Computed values

DFT (PBEsol) run on orthorhombic Li2HOCl (No. 62) finished: formation energy = -1.72 eV/atom
DFT (PBE) run on orthorhombic Sr2HfTiO6 (No. 25) (remark: doubtful: it includes the strain energy of another functional's geometry) finished: formation energy = -3.27 eV/atom